rev-vdW-DF2 run on 4-layer GaSe with stacking sequence AbbA-BccB-CaaC-BccB, stacking listed bottom to top, anions in uppercase (remark: not checked against measurements) finished: calculated band gap = 1.02 eV
r2SCAN+rVV10 run on ferroelectric orthorhombic (Pca2_1) Hf0.5Zr0.5O2(111) sandwiched between short-circuited Ir(111) electrodes, 6 cation planes thick, ordered alloy, fcc Ir strained to fit the film, abrupt single-domain model, polarization counted from cubic fluorite, with 1/2 H added for each outermost cation at its top interface (remark: not checked against measurements) finished: difference between the polarities in the two interfaces' mean electron barrier (polarized up minus down) = -0.19 eV, energy difference between the polarities (polarized up minus down) = 0.00 J/m², voltage on the top electrode that makes both polarities equally stable (to first order) = -0.01 V